Calculated properties

Mo3S5Se in Cm, monoclinic, two-dimensional crystal, N = 2 layers by LDA → cleavage energy 0.35 J/m²
MgCdI4 in C2/m, monoclinic, two-dimensional crystal, 1 monolayer by r²SCAN+D4 → cleavage energy 0.15 J/m²
Bi3Sb3Se4Te5 in Cm, monoclinic, two-dimensional crystal, N = 2 layers by PBE+D3(BJ) → cleavage energy 0.42 J/m²
gamma-InSe, two-dimensional crystal, N = 2 layers by PBE+D3(BJ) → cleavage energy 0.32 J/m²
Ge2SSe in Pmc2_1, orthorhombic, two-dimensional crystal, N = 2 layers by rVV10 → cleavage energy 0.54 J/m²
rhombohedral Sb2Se3, two-dimensional crystal, N = 2 layers by PBE+D3(BJ) → cleavage energy 0.42 J/m²
2H-WSSe in P63mc, sheet, 2 layers by PET-MAD-S 1.6+D3(BJ) (machine-learned potential) → cleavage energy 0.49 J/m²
Ga3P3H2 in R3m, rhombohedral, two-dimensional crystal, 1 monolayer by PBE+D3(BJ) → cleavage energy 0.34 J/m²
GeAs2-type SiP2, two-dimensional crystal, N = 2 layers by PBE+D3(BJ) → cleavage energy 0.46 J/m²
VS2 in P-3m1, sheet, 4 layers by r²SCAN+D3(BJ) → cleavage energy 0.52 J/m²
NbW3S8 in Cm, monoclinic, two-dimensional crystal, 1 monolayer by PBE+D3(BJ) → cleavage energy 0.60 J/m²
CdBrI in P3m1, trigonal, two-dimensional crystal, 1 monolayer by PBE+D3 → cleavage energy 0.20 J/m²